Computed values

When Ag3HgAsO4 (P1) is calculated with HSE06+D3, the volume is 15.1 Å³/atom.
We ran r2SCAN on YBiO4 (P2/c) and found that its volume is 13.2 Å³/atom.